Task: estimate the PBEsol result for the Y3Ni2Si2(010) surface (space group Immm) (4.1 Å thick layer).
Answer: work function 3.4 eV

Q: What does SOGGA give for the Bi2SbTe(11-20) surface (space group R-3m) (11.5 Å thick layer) (remark: doubtful)?
A: The work function is 4.2 eV.

Q: What does HISS give for the Ca3Sc2HfAs6(010) surface (space group C2/m) (5.9 Å thick layer) (remark: doubtful: this k-mesh is coarse for a metal)?
A: The work function is 4.1 eV.

Q: What does HSE06 give for the Nb5In(110) surface (space group P4/mmm) (9.6 Å thick layer)?
A: The work function is 4.6 eV.

Q: What does HSE06 give for the PdPtSb2(10-10) surface (space group P-3m1) (10.7 Å thick layer)?
A: The work function is 4.6 eV.

Q: What does optPBE-vdW give for the (10-10) surface of CoPtCu4 (space group P-3m1) (4.5 Å film)?
A: The work function is 4.9 eV.

Q: What does optB88-vdW give for a slab model of the (001) surface of BaIr4In6 (thickness t ≈ 10 Å (ordered-cell indices), Ga substitution at the outermost In sites)?
A: The work function is 4.1 eV.

Q: What does SCAN+rVV10 give for the Ta4Cr(100) surface (space group I4/m) (10.8 Å thick layer)?
A: The work function is 4.1 eV.